Simulation summary

Q: What does r²SCAN+rVV10 give for tetragonal (P42/nmc) HfO2 with Y on 6.25% of the cation sites and P on 6.25% of the cation sites (stress-free, one quasi-random Hf28Y2P2O64 cell) (remark: this method missed its lab check; the tetragonal cell is distorted, and is tetragonal only on average)?
A: The mean static dielectric constant at fixed strain is 30.7, the smallest principal static relative permittivity, strain-clamped is 22.0, the intermediate principal value of the clamped static dielectric tensor is 33.6 and the highest principal static relative permittivity at constant strain is 36.6.